Simulation summary

[r²SCAN] ScCuP2 in Fmm2: formation energy = -0.9 eV/atom
[r²SCAN+rVV10] C5H11NO in P2_1/c: average Bader charge of C = 0.32 e, average Bader charge of H = 0.10 e, average Bader charge of O = -1.28 e, average Bader charge of N = -1.37 e
[r²SCAN] BaCa4Pd in P21/m: principal EFG component Vzz at the Ba site = 2.43 ×10²¹ V/m², barium electric field gradient (EFG) asymmetry parameter = 0.44, Ba quadrupolar coupling constant CQ (absolute value) = 13.9 MHz, highest-frequency Ba NQR line = 7.16 MHz, principal EFG component Vzz at the Pd site = 5.85 ×10²¹ V/m², palladium electric field gradient (EFG) asymmetry parameter = 0.33
[r²SCAN] TiFr2Te3O12 in R-3m: Ti 3d electron count per atom (filled states) = 2.0, band center ε_3d − E_VBM of occupied Ti states = -2.99 eV, Te 5s electron count per atom (filled states) = 0.7, band center ε_5s − E_VBM of occupied Te states = -9.78 eV, Te 5p electron count per atom (filled states) = 1.3, band center ε_5p − E_VBM of occupied Te states = -5.66 eV
[r²SCAN+rVV10 shifted to the HSE06 gap] ZrS2Cl2 in C2/m: long-wavelength refractive index = 2.25, ion-clamped dielectric constant = 5.06, refractive index n (λ = 589 nm) = 2.36, double refraction at long wavelengths = 0.080, optical birefringence at 589 nm = 0.100, energy at which direct absorption first reaches 1 per micrometre = 3.03 eV
[r²SCAN] Ba3CaAg4 in P4/mmm: V/N = 32 Å³/atom
[r²SCAN+U+rVV10] C10H22MnN4O16P4 in P-1: mh* at 12° from [110] = 20 m_0
[r²SCAN] Ba2IrPdZn6 in Fm-3m: principal EFG component Vzz at the Ba site = 0.00 ×10²¹ V/m², principal EFG component Vzz at the Ir site = 0.00 ×10²¹ V/m², principal EFG component Vzz at the Pd site = 0.00 ×10²¹ V/m², principal EFG component Vzz at the Zn site = -13.8 ×10²¹ V/m², zinc electric field gradient (EFG) asymmetry parameter = 0.00, Zn quadrupolar coupling constant CQ (absolute value) = 40.8 MHz
[r²SCAN+rVV10] Ac2LiNaTe4 in P2/m: average Bader charge of Na = 0.85 e, average Bader charge of Li = 0.92 e, average Bader charge of Ac = 1.90 e, average Bader charge of Te = -1.39 e
[r²SCAN] Cr2Nb4Ge3C3 in C2/c: net magnetic moment μ = 0.0 μB per atom
[r²SCAN] FeCrB3 in Cmcm: largest spin magnetic moment in an atom-centered sphere = 1.70 μB
[r²SCAN+rVV10] AgTeS in P1: second-order elastic constant C44 = 8.9 GPa, second-order elastic constant C55 = 20.4 GPa, second-order elastic constant C66 = 11.8 GPa, second-order elastic constant C14 = 4.4 GPa, second-order elastic constant C15 = 1.7 GPa, second-order elastic constant C16 = 3.7 GPa
[r²SCAN] ZnIrMnV in F-43m: formation energy = -0.3 eV/atom
[r²SCAN] Ga4Ba3Ge4 in C2/m: Drude plasma frequency = 2.85 eV, Fermi-surface rms average of vF = 5.60 ×10⁵ m/s, resistivity–mean free path product (ρλ) = 36.8 ×10⁻¹⁶ Ω m², ħω_p,min = 2.16 eV, maximum Drude plasma frequency = 3.50 eV, product of resistivity and electron mean free path along the most favourable axis = 28.8 ×10⁻¹⁶ Ω m²
[r²SCAN] AlMnHf in Imma: absolute local spin moment on Mn including SOC = 3.25 μB
[r²SCAN] IrNa5O6 in C2/m: iridium site moment = 0.79 μB
[r²SCAN] Os8Y3B6 in Fmmm: minimum Os–B interatomic distance = 2.13 Å, minimum Y–B interatomic distance = 2.95 Å
[r²SCAN] ordered Mg0.5Cd0.5S in P3m1: calculated E_gap = 2.2 eV
[r²SCAN] Y2Pd3Ga9 in C2/c: principal EFG component Vzz at the Y site = 0.48 ×10²¹ V/m², yttrium electric field gradient (EFG) asymmetry parameter = 0.57
[r²SCAN+U] Mn2NiBi3O9 in C2/c: Bi 6s electron count per atom (filled states) = 1.8, Bi 6s-band center vs. EF (occupied states) = -9.65 eV, Bi 6p electron count per atom (filled states) = 1.3, Bi 6p-band center vs. EF (occupied states) = -4.96 eV, Ni 3d electron count per atom (filled states) = 8.2, Ni 3d-band center vs. EF (occupied states) = -3.93 eV
[r²SCAN] IrNiYb in Imma: minimum Ni–Ni interatomic distance = 2.51 Å, minimum Ni–Ir interatomic distance = 2.57 Å, minimum Yb–Ir interatomic distance = 2.98 Å
[r²SCAN] MgN2O6 in Pca2_1: N 2p electron count per atom (filled states) = 1.8, band center ε_2p − E_VBM of occupied N states = -7.52 eV, O 2p electron count per atom (filled states) = 4.6, band center ε_2p − E_VBM of occupied O states = -2.96 eV
[r²SCAN] SrCaRh2N2 in P-4m2: shear modulus μ = 51.7 GPa, elastic modulus = 134 GPa, negative ratio of transverse to axial strain = 0.30, mass density = 5.80 g/cm^3, bulk modulus = 92.4 GPa, Ranganathan–Ostoja-Starzewski anisotropy index = 2.6
[HSE] CrNa3H7 in Cm: calculated Eg (direct) = 4.55 eV